First-principles data

formula	space group	method	result
Nb2RuH2	I4/mmm	DFT (PBE)	E_f -0.18 eV atom⁻¹
NaCoSe2	P-3m1	r2SCAN meta-GGA	net spin moment 0.00 Bohr magnetons per atom